Calculated properties

rev-vdW-DF2 gives Bi(Ti) in tetragonal strontium titanium oxide (I4/mcm, no. 140) (1 in every 8 substituted) (remark: doubtful) a total magnetization of the cell of 0.112 μ_B and a largest on-site spin moment of 0.022 μ_B.
DFT-r2SCAN predicts that neutral V(Cu) (7-fold site) in monoclinic Ga2Cu7Ca3 (C2/m, no. 12) (periodic cell with 36 atoms) has an electronic DOS in a window of about ±0.4 eV centered on the Fermi energy of 0.446 states/eV per atom.